Calculated properties

Within r²SCAN-D4//ωB97X-D3(BJ), the gas-phase dissociative ionization e⁻ + SnF4(NMe3) → SnF4 + NMe3⁺ + 2 e⁻ (remark: not checked against measurements) is found to have a 0 K thermochemical threshold energy of 8.98 eV.
the gas-phase dissociative electron attachment e⁻ + TiOI → TiO⁻ + I was studied in PBE0-D3(BJ)//ωB97X-D3(BJ) (remark: not checked against measurements), where its 0 K thermochemical threshold energy equals 2.20 eV.
Within r²SCAN-D4//ωB97X-D3(BJ), the electron-induced loss of a singly charged oxygen cation from gas-phase CrO2F leaving neutral CrOF and 2 free electrons (remark: not checked against measurements; the double hybrid and the other functionals disagree) is found to have a 0 K thermochemical threshold energy of 18.83 eV.
the gas-phase dissociative electron attachment e⁻ + CuHCl → CuCl + H⁻ was studied in PBE0-D3(BJ)//ωB97X-D3(BJ) (remark: not checked against measurements), where its 0 K thermochemical threshold energy equals 0.89 eV.
Within PBE0-D3(BJ)//ωB97X-D3(BJ), the gas-phase dissociative electron attachment e⁻ + GaMe2(nBu) → GaMe(nBu)⁻ + CH3 (remark: not checked against measurements) is found to have a 0 K thermochemical threshold energy of 2.17 eV.
Within PBE0-D3(BJ)//ωB97X-D3(BJ), the electron-induced loss of a singly charged sulfur cation from gas-phase RuS2 leaving neutral RuS and 2 free electrons (remark: not checked against measurements; a ground state's spin is unsure) is found to have a 0 K thermochemical threshold energy of 13.94 eV.
Within B2GP-PLYP-D3(BJ)//ωB97X-D3(BJ), the gas-phase ion-pair formation e⁻ + COS → CS⁺ + O⁻ + e⁻ (remark: not checked against measurements; spin-contaminated) is found to have a 0 K thermochemical threshold energy of 17.04 eV.
the gas-phase dissociative ionization e⁻ + InMe3(NHMe2) → InMe2(NHMe2) + CH3⁺ + 2 e⁻ was studied in r²SCAN-D4//ωB97X-D3(BJ) (remark: not checked against measurements), where its 0 K thermochemical threshold energy equals 12.70 eV.